NaLa10Ni2Ru8Si8O (Amm2) by r²SCAN => density 6.43 g/cm³, energy above the convex hull of competing phases 38 meV atom⁻¹, E_coh 5.55 eV/atom, DOS(EF) 0.57 per eV per atom
Ir2TaGa (I4/mmm) by r²SCAN => density 17.60 g/cm³, energy above the convex hull of competing phases -5 meV atom⁻¹, E_coh 6.92 eV/atom, DOS(EF) 0.15 per eV per atom
NaGaGeO4 (I-4) by r²SCAN => net spin moment 0.00 μB/atom
(0001) Ni4Al7Se2 surface (R-3m), spin polarisation off by r²SCAN => specific surface energy 0.04 J/m2
Li5AlO4 (Pmmn), (201) surface by r²SCAN => specific surface energy 1.11 J/m2
Ba2BiAlO6 (Fm-3m) by r²SCAN => bulk modulus 146 GPa
PdTi8As4Te8 (P3m1) by r²SCAN => formation energy -0.87 eV/atom
NiAs-type MgTe (P63/mmc) by HSE06 => calculated band gap 1.51 eV; vs observed: MgTe (phase not stated): band gap 3.49 eV
PtSbI (P-1) by HSE06 => calculated Eg^dir 0.53 eV
K2Hf3Pd9As3P4 (P-6) by r²SCAN+rVV10 => average volume per atom 16.9 A^3/atom
Ba7Sr6Cd(O2)14 (P-1) by r²SCAN => density 5.17 g/cm³, energy above the convex hull of competing phases 39 meV atom⁻¹, E_coh 4.48 eV/atom
Na3Li(C2O4)2 (P-1) by r²SCAN+rVV10 => density 2.43 g/cm³, energy above the convex hull of competing phases 36 meV atom⁻¹, E_coh 5.35 eV/atom
YHI2 (P6_3/mmc) by HSE06 => calculated Eg^dir 3.91 eV, calculated Eg^SOC 3.44 eV
(001) monoclinic Na3ScF6 surface by r²SCAN+rVV10 => specific surface energy 0.60 J/m2
(001) Ti4AlGeSi6 surface (P-1) by r²SCAN (remark: on (001), next to Ge, Si and Ti) => activation barrier Ea for dissociative adsorption of N2(g) calculated with the r2SCAN functional 0.33 eV
Cu2SiSe3 (Cc) by r²SCAN => formation energy -0.36 eV/atom
CdGa15As15Po (Cm) by HSEsol => formation energy -0.39 eV/atom
Sc7HfW11SbO48 (P1) by HSE06 => calculated band gap 4.89 eV
Be2SnSiAs4 (I-4) by r²SCAN => formation energy -0.26 eV/atom
La16ScRh15In7C (Cm) by a learned potential, on a structure that the potential relaxed and DFT didn't => volume after relaxation with a machine-learning interatomic potential instead of DFT 23.13 A^3/atom, MLIP formation energy (MLIP-relaxed structure, no DFT relaxation) -0.664 eV/atom, energy relative to competing phases from a machine-learning potential, on a geometry optimized with the potential but not with DFT 74 meV atom⁻¹
Ni2FeO4 (Fd-3m) by r²SCAN => average volume per atom 9.8 A^3/atom
CsSc26C20 (Fm-3m) by r²SCAN (remark: the magnetic order is undecided) => net spin moment 0.04 μB/atom
Sc8Ti13C19 (P-3) by r²SCAN => shear modulus of elasticity 132 GPa, modulus of elasticity in tension 312 GPa
K2YTe3 (P2/m) by r²SCAN => density 3.96 g/cm³, energy above the convex hull of competing phases 42 meV atom⁻¹, E_coh 3.52 eV/atom
Hf12C8As3 (P63/mcm) by r²SCAN => net spin moment 0.00 μB/atom
Mn15IrO48Cl16 (Pm) by HSE06+D3 => net spin moment 0.03 μB/atom
Li3Ba3CaLuHfO9 (C2221) by r²SCAN => average volume per atom 14.0 A^3/atom
CdZn3As4O14 (P2_1) by r²SCAN => formation energy -1.46 eV/atom
Be2Ge2As3P (C2) by HSE06 => calculated Eg^dir 1.71 eV, calculated Eg^SOC 1.24 eV
Cs2ZnO2 (I4/mmm) by r²SCAN => bulk modulus 26 GPa
Yb6Nb13C18 (R-3) by r²SCAN => shear modulus of elasticity 164 GPa, modulus of elasticity in tension 393 GPa
Ca2Ti3O8 (C2/m) by r²SCAN => single-particle level of the hole polaron measured from the VBM 2.05 eV, self-trapped hole (STH) binding energy 0.71 eV, depth of the self-trapped hole level on O 2.05 eV